Simulation summary

In3Pd2 (space group P-3m1), -1.6% biaxial strain parallel to (0001) / DFT (r2SCAN) / DOS near EF (about ±0.2 eV): 0.263 states/eV per atom